Calculated properties

BeAg2SiSe4 [I-4]
functional: DD-RSH-CAM
median energy of optical excitations: 6.510 eV

ScVO4 [Cmcm]
functional: PBEsol
median energy of optical excitations: 6.269 eV

Li5CuO4 [C2/m]
functional: PBEsol
median energy of optical excitations: 3.481 eV

Ca9TeSe2C9 [P-62m]
functional: DD-RSH-CAM
median energy of optical excitations: 6.640 eV

KAlSe2 [C2/c]
functional: PBEsol
median energy of optical excitations: 6.029 eV

MgHfTiO5 [Cmc2_1]
functional: TASK
median energy of optical excitations: 9.065 eV

KAlSeS [C2]
functional: r2SCAN
median energy of optical excitations: 7.285 eV
mixing energy relative to KAlS2 and KAlSe2 in the C2/c structure: 3.903 meV atom⁻¹

BaRa2Al3Si3H3 [R3]
functional: HLE17
median energy of optical excitations: 3.276 eV

ZnSbI [P2_1/m]
functional: HSE06+D3(BJ)
median energy of optical excitations: 4.608 eV

Cd2ZnHg3S3Se3 [Cm]
functional: HSE06
median energy of optical excitations: 5.308 eV

Bi4SeTe5 [P2/m]
functional: rev-vdW-DF2
median energy of optical excitations: 1.785 eV

SrSnF6 [R-3m]
functional: r2SCAN
median energy of optical excitations: 14.01 eV